First-principles data

Al on In's site with added H near the interface of amorphous HfO2 on amorphous In2O3, 3.0 Å into the amorphous In2O3 from interface 1 by TASK (remark: one site in one model; a metastable level in HSE06; the glass itself may hold the carrier; the same calculation in HSE06 missed its lab check) => Et − Ev (+3/+2), a-In2O3 1.06 eV